With r²SCAN, we obtain for AuSc6Sb2 (P-62m, No. 189) an electrons per atom (filled shells, Sb 5p) of 4.1 and a band centre from the Fermi level (filled shells, Sb 5p) of -3.47 eV.

With r²SCAN, we obtain for SrSeF6 (R-3m) an electrons per atom (filled shells, Se 4p) of 1.6, a band centre from the valence band top (filled shells, Se 4p) of -6.72 eV, an electrons per atom (filled shells, F 2p) of 5.5 and a band centre from the valence band top (filled shells, F 2p) of -3.70 eV.

Calculations on Sn2AlInBa3 (Imm2, No. 44) with r²SCAN yield an electrons per atom (filled shells, Al 3p) of 2.5, a band centre from the Fermi level (filled shells, Al 3p) of -2.40 eV, an electrons per atom (filled shells, Sn 5s) of 1.5, a band centre from the Fermi level (filled shells, Sn 5s) of -7.12 eV, an electrons per atom (filled shells, Sn 5p) of 3.7 and a band centre from the Fermi level (filled shells, Sn 5p) of -1.68 eV.

With r²SCAN, we obtain for Mn3La2Ge5 (Ibam, No. 72) an electrons per atom (filled shells, Ge 4s) of 1.4, a band centre from the Fermi level (filled shells, Ge 4s) of -8.78 eV, an electrons per atom (filled shells, Ge 4p) of 2.9 and a band centre from the Fermi level (filled shells, Ge 4p) of -3.09 eV.

Calculations on CrInBa2Te5 (Cmc21, No. 36) with r2SCAN+rVV10 yield an electrons per atom (filled shells, Ba 5p) of 6.0, a band centre from the valence band top (filled shells, Ba 5p) of -13.36 eV, an electrons per atom (filled shells, In 5s) of 1.1, a band centre from the valence band top (filled shells, In 5s) of -6.50 eV, an electrons per atom (filled shells, In 5p) of 1.8 and an electrons per atom (filled shells, Cr 3d) of 4.7.

Calculations on Np2AcLiN4 (Cmcm, No. 63) with r²SCAN yield an electrons per atom (filled shells, Ac 6d) of 1.3, a band centre from the Fermi level (filled shells, Ac 6d) of -3.06 eV, an electrons per atom (filled shells, Ac 5f) of 0.3, a band centre from the Fermi level (filled shells, Ac 5f) of -2.88 eV, an electrons per atom (filled shells, Np 6d) of 1.7 and a band centre from the Fermi level (filled shells, Np 6d) of -3.42 eV.

Calculations on AlFeCa3Si3O12 (Ia-3, No. 206) with r2SCAN+U yield an electrons per atom (filled shells, Fe 3d) of 5.6, a band centre from the valence band top (filled shells, Fe 3d) of -5.47 eV, an electrons per atom (filled shells, Al 3p) of 0.7, a band centre from the valence band top (filled shells, Al 3p) of -4.38 eV, an electrons per atom (filled shells, Si 3p) of 0.9 and a band centre from the valence band top (filled shells, Si 3p) of -4.13 eV.

With r²SCAN, we obtain for TiZnY2O6 (P21/c, No. 14) an electrons per atom (filled shells, O 2p) of 5.0 and a band centre from the valence band top (filled shells, O 2p) of -2.16 eV.